## CH2F2 adsorbed on Si(111), with one H on each top Si atom, coverage 0.87 per nm², intact
ωB97M-V//r2SCAN+rVV10 results
remark: not checked against measurements
adsorbate binding energy Eb (more negative = stronger binding): -0.16 eV

## O3 adsorbed on amorphous SiO2 with 4.1 Si-CH3 per nm², coverage 0.69 per nm², intact
ωB97M-V//r2SCAN+rVV10 results
remark: not checked against measurements; one small patch, and a learned potential made the glass; at best metastable, as a reacted form is lower in r2SCAN+rVV10
adsorbate binding energy Eb (more negative = stronger binding): -0.34 eV

## Hf(OtBu)4 adsorbed on hydroxylated α-Al2O3(0001), with 15.3 bridging OH per nm², molecular adsorption, coverage 0.73 nm⁻²
rev-vdW-DF2//r2SCAN+rVV10 results
remark: not checked against measurements
adsorbate binding energy Eb (more negative = stronger binding): -0.94 eV

## pyridine adsorbed on amorphous HfO2 with 6.7 OH per nm², molecular adsorption, coverage 0.84 nm⁻²
r2SCAN+rVV10 results
remark: not checked against measurements; one small patch, and a learned potential made the glass
adsorbate binding energy Eb (more negative = stronger binding): -1.37 eV

## Mo((CH3)3CN)2(N(CH3)2)2 adsorbed on Mo(110) precovered with 1.1 (CH3)3CN per nm², lateral cell area: 1.75 nm²
rev-vdW-DF2 results
remark: this method missed its lab check on clean surfaces; an adsorbed state may be short-lived
adsorption energy ΔE_ads (exothermic negative): -4.26 eV
change in adsorption energy relative to the clean surface (positive = weaker binding): 0.42 eV

## Ta(NMe2)5 adsorbed on amorphous Si3N4 with 4.3 NH2 and 4.3 NH per nm², molecular adsorption, coverage 0.86 nm⁻²
r2SCAN+rVV10 results
remark: not checked against measurements; one small patch, and a learned potential made the glass; the surface is metastable, as it has a lower form
adsorbate binding energy Eb (more negative = stronger binding): -1.05 eV

## adsorbed cyclo-C(CH₂CH₃)CH₂CH₂CHCHCH on the (101̄1) surface of ruthenium
optB88-vdW//rev-vdW-DF2 results
remark: the same calculation in rev-vdW-DF2 missed its lab check
adsorption energy ΔE_ads (exothermic negative): -2.66 eV
E_f (vs. CH₄(g), H₂(g)): 4.92 eV

## atomic F adsorbed on Ir(211) precovered with 11.0 O per nm², 1.09 nm² cell
r2SCAN+rVV10//rev-vdW-DF2 results
remark: the same calculation in rev-vdW-DF2 missed its lab check on clean surfaces; the search may have missed a lower arrangement of the layer
adsorption energy ΔE_ads (exothermic negative): -3.24 eV
change in adsorption energy relative to the clean surface (positive = weaker binding): 0.95 eV